Simulation summary

hexagonal Sn6Mn6La in P6/mmm, #191 was studied in r²SCAN, where its rigidity modulus equals 37 GPa and its Young's modulus equals 92 GPa. Within PBEsol, cubic Zn3Mo in Pm-3m, #221 is found to have a rigidity modulus of 88 GPa and a Young's modulus of 222 GPa. Zr5In4Al in P4/mmm was studied in r2SCAN+rVV10, where its rigidity modulus equals 59 GPa and its Young's modulus equals 148 GPa. Within r²SCAN, Mg3Ag4Ga in R-3m is found to have a rigidity modulus of 27 GPa and a Young's modulus of 72 GPa. rhombohedral HfGdN2 in R-3m, #166 was studied in r²SCAN, where its rigidity modulus equals 153 GPa and its Young's modulus equals 372 GPa. Within r²SCAN, hexagonal Sc5Si3 in P6_3/mcm, #193 is found to have a rigidity modulus of 76 GPa and a Young's modulus of 180 GPa. Within r2SCAN+rVV10, orthorhombic Zn2CdMg2Se5 in Imm2, #44 is found to have a rigidity modulus of 20 GPa and a Young's modulus of 55 GPa. Within r2SCAN+rVV10, tetragonal InSc in P4/mmm, #123 is found to have a rigidity modulus of 41 GPa and a Young's modulus of 105 GPa.